Calculations on PtCuAl intermetallic (space group P3m1) with DFT (PBEsol) (remark: without LO-TO splitting) yield a highest-frequency Γ mode without LO–TO splitting of 351 cm^-1.
With DFT (PBE), we obtain for a two-dimensional (2D) nanosheet of tungsten molybdenum sulfide (WMoS4) (+1.5% uniaxial strain along a shortest lattice vector) an average electron effective mass of 0.38 m_e.